We ran DFT-PBEsol on Te<sub>S</sub> in tetragonal Be<sub>2</sub>Zn<sub>3</sub>SSe<sub>4</sub> (I-4m2) (on 1 of 5 sublattice sites) and found that its substitution energy is 1.23 eV. We ran HISS on the (1 0 0) face of orthorhombic GaAlBAs<sub>3</sub> (Imm2) (5.6 Å thick layer) (remark: doubtful: the run may have ended in a false, metastable or unconverged electronic or spin state) and found that its calculated band gap E<sub>g</sub> is 0.00 eV. We ran DFT-r2SCAN on Ta substituting for Nb in YNbSi (P4/nmm) (1 in 8) and found that its substitution energy is 0.12 eV. When the (11-20) surface of FeIr2Pd (R3m) (4.0 Å film) is calculated with DFT-HSE06 (remark: doubtful: it includes the strain energy of another functional's geometry), the surface energy per unit area is 2.12 J/m2. We ran DFT-r2SCAN on tetragonal Co<sub>6</sub>LiZnGa<sub>4</sub> (I4/mmm) and found that its atomic volume is 11.3 Å³ per atom. When monoclinic Pt<sub>2</sub>Pd<sub>5</sub> (C2/m) is calculated with DFT-HSE06 (remark: doubtful: it includes the strain energy of another functional's geometry), the formation energy per atom is -0.02 eV per atom. When monoclinic La<sub>3</sub>RuSn (P2<sub>1</sub>/m) is calculated with vdW-DF-C09, the N(E) within ~0.2 eV of E<sub>F</sub> is 0.805 states/eV per atom. When tetragonal MgY<sub>8</sub>S<sub>4</sub> (I4/m) is calculated with DFT-HSE06 (remark: doubtful: it includes the strain energy of another functional's geometry), the formation energy per atom is -1.36 eV per atom. When Zr<sub>Al</sub> (6-fold site) in trigonal Cu<sub>2</sub>Al<sub>3</sub> (P-3m1) (on 1 of 27 sublattice sites) is calculated with DFT-HSE06, the N(E) within ~0.4 eV of E<sub>F</sub> is 0.259 states/eV per atom. We ran DFT-PBEsol on Br substituting for F (site 1 of 6) in MgScAg2F7 (Imm2) (1 in 28) and found that its substitution energy is 2.19 eV. We ran HISS on the (1 1 0) face of cubic MgPtAgGa (F-43m) (4.5 Å thick layer) (remark: doubtful: it includes the strain energy of another functional's geometry) and found that its surface energy per unit area is 0.86 J/m2. When Au<sub>Mg</sub> in orthorhombic Mg<sub>2</sub>SnGeN<sub>4</sub> (Pmn2<sub>1</sub>) (on 1 of 8 sublattice sites) is calculated with r²SCAN+rVV10, the total magnetic moment per cell is 1 μB and the maximum site-projected spin moment is 0.309 μB.